formula, system, theory, remark, result
amorphous InGaZnO4 (cooled at 3 K/ps), "In atom (bonded to 5 O; 3.03 Å from the defect) at interstitial H (charge +1; as a hydroxyl; nearest metals Ga at 2.3 Å, Ga at 2.7 Å, In at 2.8 Å, Zn at 2.9 Å and In at 3.0 Å)", HSE06 on r2SCAN geometries, "such values missed their lab check, which had only other elements; a learned potential made the glass; includes a lasting rearrangement of the glass", nuclear quadrupole interaction constant C_Q(¹¹⁵In) 138 MHz
amorphous In-Ga-Zn-O (In:Ga:Zn = 4:1:1), "In atom (bonded to 5 O at 2.05 to 2.31 Å), no defects, quench #1", r2SCAN with semicore states, "such values missed their lab check, which had only other elements; a learned potential made the glass", nuclear quadrupole interaction constant C_Q(¹¹⁵In) 253 MHz
amorphous In-Ga-Zn-O (In:Ga:Zn = 4:2:3), "In atom (bonded to 5 O at 2.02 to 2.33 Å), no defects, quench #3", r²SCAN, "such values missed their lab check, which had only other elements; a learned potential made the glass", nuclear quadrupole interaction constant C_Q(¹¹⁵In) 193 MHz; quadrupolar asymmetry parameter η_Q 0.40
amorphous In-Zn oxide (In:Zn = 1:2), "In atom (bonded to 6 O; 3.83 Å from the defect) at an O vacancy holding one H (charge -1; as H on metal; the missing O was bonded to 1 In and 2 Zn; nearest metals Zn at 1.8 Å, Zn at 2.0 Å, In at 2.2 Å, In at 3.2 Å and Zn at 3.3 Å)", LAK on r2SCAN geometries, "such values missed their lab check, which had only other elements; a learned potential made the glass; it may ionize in a larger cell; metals trap two of the electrons, and in HSE06 such forms are almost never as stable as charge +1", nuclear quadrupole interaction constant C_Q(¹¹⁵In) 126 MHz
amorphous In-Ga-Zn oxide (In:Ga:Zn = 5:1:6), "In atom (bonded to 5 O at 2.08 to 2.22 Å), defect-free, quenched sample 2", LAK on r2SCAN geometries, "such values missed their lab check, which had only other elements; a learned potential made the glass", nuclear quadrupole interaction constant C_Q(¹¹⁵In) -170 MHz
amorphous In-Ga-Zn-O (In:Ga:Zn = 3:1:1), "In atom (bonded to 5 O; 3.47 Å from the defect) at interstitial H (charge -1; as H on metal; nearest metals Zn at 1.7 Å, In at 1.9 Å, Zn at 2.3 Å, In at 2.7 Å and In at 3.3 Å)", HSE06 on r2SCAN geometries, "such values missed their lab check, which had only other elements; a learned potential made the glass; usually not the lowest form at this charge; includes a lasting rearrangement of the glass", nuclear quadrupole interaction constant C_Q(¹¹⁵In) 213 MHz
amorphous In-Ga-Zn-O (In:Ga:Zn = 1:2:1), "In atom (bonded to 5 O at 2.09 to 2.39 Å), no defects, quench #2", r2SCAN with semicore states, "such values missed their lab check, which had only other elements; a learned potential made the glass", nuclear quadrupole interaction constant C_Q(¹¹⁵In) -233 MHz
amorphous In-Ga-Zn-O (In:Ga:Zn = 5:1:3), "In atom (bonded to 6 O at 2.04 to 2.49 Å), no defects, quench #2", LAK on r2SCAN geometries, "such values missed their lab check, which had only other elements; a learned potential made the glass", nuclear quadrupole interaction constant C_Q(¹¹⁵In) 278 MHz
amorphous In-Ga-Zn-O (In:Ga:Zn = 10:1:1), "In atom (bonded to 5 O; 2.52 Å from the defect) at an O vacancy (charge 0; the missing O was bonded to 4 In; nearest metals In at 2.0 Å, In at 2.0 Å, In at 2.5 Å, In at 3.0 Å and Zn at 3.4 Å)", HSE06 on r2SCAN geometries, "such values missed their lab check, which had only other elements; a learned potential made the glass; it may ionize in a larger cell", nuclear quadrupole interaction constant C_Q(¹¹⁵In) -383 MHz
In2O3 in the amorphous state, "In atom (bonded to 6 O; to 5 O without the defect; 2.70 Å from the defect) at an O vacancy holding two H (charge 0; as two H on metals; the missing O was bonded to 4 In; nearest metals In at 1.8 Å, In at 2.4 Å, In at 2.5 Å, In at 3.1 Å and In at 3.7 Å)", r²SCAN, "such values missed their lab check, which had only other elements; a learned potential made the glass", nuclear quadrupole interaction constant C_Q(¹¹⁵In) -222 MHz; quadrupolar asymmetry parameter η_Q 0.72
amorphous In-Ga-Zn-O (In:Ga:Zn = 2:1:1), "In atom (bonded to 5 O; to 6 O without the defect; 2.43 Å from the defect) at an O vacancy (charge +2; the missing O was bonded to 3 In and 1 Zn; nearest metals In at 2.1 Å, In at 2.4 Å, Zn at 2.5 Å, In at 2.8 Å and Zn at 3.1 Å)", LAK on r2SCAN geometries, "such values missed their lab check, which had only other elements; a learned potential made the glass; includes a lasting rearrangement of the glass; the sign means little, as η is near 1", nuclear quadrupole interaction constant C_Q(¹¹⁵In) 318 MHz
amorphous In-Ga-Zn-O (In:Ga:Zn = 3:1:2), "In atom (bonded to 6 O; to 5 O without the defect; 2.58 Å from the defect) at interstitial H (charge +1; as a hydroxyl; nearest metals Zn at 2.5 Å, Ga at 2.5 Å, In at 2.6 Å, In at 2.8 Å and In at 2.9 Å)", r²SCAN, "such values missed their lab check, which had only other elements; a learned potential made the glass", nuclear quadrupole interaction constant C_Q(¹¹⁵In) 281 MHz; quadrupolar asymmetry parameter η_Q 0.11